First-principles data

## the aqueous cleavage of the Ge-Si bond of GeH2(OH)-SiH3 (a cluster model of SiGe) by F⁻, 3 further explicit waters, etchant at 1 mol/L, an alternative to the lowest path found, direct path with no adduct
DLPNO-CCSD(T)/CBS//B3LYP-D4 plus ωB97M-V/SMD solvation results
remark: this method missed its lab check; rough, as a constrained structure stands in for a saddle; ωB97M-V's barriers for Ge and SiGe are far above those from measured etch rates
Gibbs energy barrier at 25 °C (largest rise from the reactants or any minimum reached first): 157.5 kJ/mol

## the aqueous cleavage of the Si-H bond of Si(AsH2)(SiH3)(OH)-H (a cluster model of silicon with arsenic) by F⁻, 3 further explicit waters, etchant at 1 mol/L, associative path
ωB97M-V/SMD//B3LYP-D4 results
remark: this method missed its lab check
Gibbs energy barrier at 25 °C (largest rise from the reactants or any minimum reached first): 85.6 kJ/mol
log10 of the Eyring rate per bond in s⁻¹ (25 °C, 1 mol/L of etchant): -2.2
log10 of the second-order Eyring rate constant per bond in L mol⁻¹ s⁻¹ (25 °C, dilute limit): -2.2

## Si–O bond cleavage in Si(OH)2F-OSi(OH)3 (a cluster model of SiO2) by aqueous F⁻ in the presence of NH4⁺, 3 additional explicit water molecules, 1 M preassociated etchant, associative pathway
r2SCAN-D4/SMD//B3LYP-D4 results
remark: this method missed its lab check
Gibbs energy barrier at 25 °C (largest rise from the reactants or any minimum reached first): 57.8 kJ/mol
log10 of the Eyring rate per bond in s⁻¹ (25 °C, 1 mol/L of preassociated etchant): 2.7

## oxidative attack of the HO2⁻ ion in water on the Si–Si bond of SiF2-Si at a (100)-type edge of the hydrogen-terminated Si10 cage model of silicon, 3 additional explicit water molecules, 1 M etchant, stepwise oxidation
PBE0-D3(BJ)/SMD//B3LYP-D4 results
remark: this method missed its lab check; rough, as its top isn't a saddle
Gibbs energy barrier at 25 °C (largest rise from the reactants or any minimum reached first): 36.3 kJ/mol
log10 of the Eyring rate per bond in s⁻¹ (25 °C, 1 mol/L of etchant): 6.4